Calculated properties

NbB2 (P6/mmm, hexagonal), Sc(Nb) defect; RPBE on r²SCAN geometries (remark: not checked against measurements); solution energy of Sc relative to bulk Sc and bulk Nb -1.24 eV
AlRh (Pm-3m, cubic), Br(i) defect, lowest-energy site, Br coordinated by 2 Al and 4 Rh, relative to gas-phase Br2; r²SCAN (remark: not checked against measurements; the small cell strains the interstitial, raising its energy); solution energy E_sol excluding zero-point energy 9.47 eV; ZPE-corrected solution energy 9.51 eV
an extra Ni atom in amorphous La2Hf2O7, charge -1, Fermi level at mid-gap, mean over cells' lowest sites; HSE06 on r²SCAN geometries (remark: not checked against measurements; a learned potential made the glass; charge or spin leaves the guest in some cells); solution energy with a gas-phase Ni atom as reference -0.16 eV
MoC (P-6m2), Ti on Mo's site, rich limits set by the pure elements or spontaneous vacancies, ignoring other compounds; r²SCAN (remark: not checked against measurements); Ti impurity formation energy in the Mo-rich limit, referenced to bulk Ti -0.03 eV; Ti impurity formation energy in the C-rich limit, referenced to bulk Ti -0.46 eV
MoP (P-6m2, hexagonal), Pd(Mo) defect; r²SCAN (remark: not checked against measurements); solution energy of Pd relative to bulk Pd and bulk Mo 1.77 eV
Ti2CN (I41/amd, tetragonal), In(i) defect, ordered alloy; PBEsol on r²SCAN geometries (remark: not checked against measurements; it pushes an atom of N off its site); E_sol(In) vs. bulk In 12.28 eV
Ni3Si (Pm-3m, cubic), Au(Ni) defect; RPBE on r²SCAN geometries (remark: not checked against measurements); solution energy of Au relative to bulk Au and bulk Ni 1.33 eV
an extra Be atom in amorphous MoN, relaxed from the largest voids, mean over sites; r²SCAN (remark: not checked against measurements; a learned potential made the glass; an estimate, as the glass settled further at some sites); solution energy with bulk beryllium as the reference state -0.66 eV
additional Ni atom dissolved in a-SiC:H (42% H), q = 0, ensemble mean over amorphous models, lowest-energy site in each; PBEsol on r²SCAN geometries (remark: not checked against measurements; the glass is a bond-switching model); solution energy with bulk nickel as the reference state 0.72 eV; solution energy with a gas-phase Ni atom as reference -4.74 eV
NiSi2 (Fm-3m, cubic), vanadium-on-silicon substitution, rich limits from the elemental reference phases or the onset of spontaneous vacancy formation, neglecting secondary compound phases; optB86b-vdW on r²SCAN geometries (remark: not checked against measurements); V impurity formation energy in the Ni-rich limit, referenced to bulk V -0.14 eV; V impurity formation energy in the Si-rich limit, referenced to bulk V 0.35 eV
Mo3Si (Pm-3n), Au on Mo's site, rich limits set by the pure elements or spontaneous vacancies, ignoring other compounds; RPBE on r²SCAN geometries (remark: not checked against measurements); Au impurity formation energy in the Mo-rich limit, referenced to bulk Au 2.74 eV; Au impurity formation energy in the Si-rich limit, referenced to bulk Au 2.33 eV
TiAl (P4/mmm), interstitial Ar, most stable site, Ar next to 1 Al and 4 Ti, host Al displaced off the lattice sites, Ar taken from Ar gas; r²SCAN+rVV10 on rescaled r²SCAN geometries (remark: not checked against measurements; run without spin, though r2SCAN would give the crystal moments); solution energy E_sol excluding zero-point energy 8.36 eV; dissolution energy with r2SCAN zero-point correction 8.41 eV
CoSi2 (Fm-3m, cubic), F trapped at a vacancy of Co, F coordination: 2 Si, incl. E_f(V_Co) vs. elemental Co, F source: F2 gas; PBEsol on rescaled r²SCAN geometries (remark: not checked against measurements); solution energy E_sol excluding zero-point energy 0.55 eV; dissolution energy with r2SCAN zero-point correction 0.57 eV
amorphous Y2Si2O7 with one added Mo atom, q = +3, EF = Eg/2 above the VBM, average of the lowest-energy sites of all cells; HSE06 on r²SCAN geometries (remark: not checked against measurements; a learned potential made the glass); solution energy with a gas-phase Mo atom as reference -3.65 eV
VSi2 (P6222, hexagonal), He(i) defect, preferred site, He(g) reference state; PBEsol on rescaled r²SCAN geometries (remark: not checked against measurements); solution energy E_sol excluding zero-point energy 4.91 eV; dissolution energy with r2SCAN zero-point correction 5.03 eV
ZrB2 (P6/mmm, hexagonal), Mn(Zr) defect, rich limits from the elemental reference phases or the onset of spontaneous vacancy formation, neglecting secondary compound phases; r²SCAN (remark: not checked against measurements; may not be converged with the cell's size); Mn impurity formation energy in the Zr-rich limit, referenced to bulk Mn 3.05 eV; Mn impurity formation energy in the B-rich limit, referenced to bulk Mn -0.15 eV
Ta2C (P-3m1, trigonal), Rh(i) defect; r²SCAN (remark: not checked against measurements); E_sol(Rh) vs. bulk Rh 5.25 eV
an extra Ni atom in amorphous GeS2, charge -1, Fermi level at mid-gap, mean over cells' lowest sites; DD-PBE0 on r²SCAN geometries (remark: not checked against measurements; a learned potential made the glass; the guest binds to a flaw of the glass in some cells; the glass settled further in some cells); solution energy with a gas-phase Ni atom as reference -3.70 eV
amorphous SrTiO3 with one added Ni atom, q = +2, EF = Eg/2 above the VBM, average of the lowest-energy sites of all cells; PBEsol on r²SCAN geometries (remark: not checked against measurements; a learned potential made the glass); solution energy with bulk nickel as the reference state 1.04 eV; solution energy with a gas-phase Ni atom as reference -4.42 eV
Nb2N (P-31m, trigonal), Mg(Nb) defect, rich limits from the elemental reference phases or the onset of spontaneous vacancy formation, neglecting secondary compound phases; r²SCAN (remark: not checked against measurements); Mg impurity formation energy in the Nb-rich limit, referenced to bulk Mg 1.14 eV; Mg impurity formation energy in the N-rich limit, referenced to bulk Mg -0.44 eV
WN (Pm-3m, cubic), Hf(W) defect, rich limits from the elemental reference phases or the onset of spontaneous vacancy formation, neglecting secondary compound phases; r²SCAN (remark: not checked against measurements); Hf impurity formation energy in the W-rich limit, referenced to bulk Hf -1.11 eV; Hf impurity formation energy in the N-rich limit, referenced to bulk Hf -2.07 eV
Ta2N (P-31m, trigonal), Zn(Ta) defect; r²SCAN (remark: not checked against measurements); solution energy of Zn relative to bulk Zn and bulk Ta 2.30 eV
IrAl (Pm-3m), interstitial I, most stable site, I next to 2 Al and 4 Ir, host Al displaced off the lattice sites, I taken from HI with release of H2; RPBE on rescaled r²SCAN geometries (remark: not checked against measurements; the real crystal is probably full of vacancies, unlike this ideal one; the small cell strains the interstitial, raising its energy); solution energy E_sol excluding zero-point energy 13.01 eV; dissolution energy with r2SCAN zero-point correction 13.05 eV
HfC (Fm-3m, cubic), Au(C) defect; optB86b-vdW on r²SCAN geometries (remark: not checked against measurements); dissolution energy of Au with bulk Au and diamond as reference states 4.44 eV